When Zn2TeSe in P-4m2 (temperature: 300, grain: 1) is calculated with r2SCAN+rVV10, the lattice thermal conductivity along the most conductive direction at 300 K (BTE, r2SCAN) is 13.47 W/m·K, the directionally averaged lattice thermal conductivity κl at 300 K for a monoisotopic composition (Peierls–Boltzmann equation, r2SCAN) is 13.61 W/m·K, the 4ph scattering rate Γ_4ph normalised by the total rate for heat-carrying modes at 300 K (BTE with r2SCAN force constants) is 17.3 %, the thermal-conductivity-weighted median phonon mean free path at 300 K from r2SCAN BTE calculations is 146.4 nm, the κL along a at 300 K (BTE, r2SCAN) is 13.47 W/m·K and the component of the lattice thermal conductivity tensor along b at 300 K (DFT-r2SCAN, BTE) is 13.47 W/m·K.
When wurtzite-derived Mg2SbN3 in Cmc21 is calculated with r2SCAN, the lattice thermal conductivity along the most conductive direction at 300 K (BTE, r2SCAN) is 47.82 W/m·K, the directionally averaged lattice thermal conductivity κl at 300 K for a monoisotopic composition (Peierls–Boltzmann equation, r2SCAN) is 43.19 W/m·K, the 4ph scattering rate Γ_4ph normalised by the total rate for heat-carrying modes at 300 K (BTE with r2SCAN force constants) is 2.4 %, the thermal-conductivity-weighted median phonon mean free path at 300 K from r2SCAN BTE calculations is 276.3 nm, the κL along a at 300 K (BTE, r2SCAN) is 38.33 W/m·K and the component of the lattice thermal conductivity tensor along b at 300 K (DFT-r2SCAN, BTE) is 38.87 W/m·K.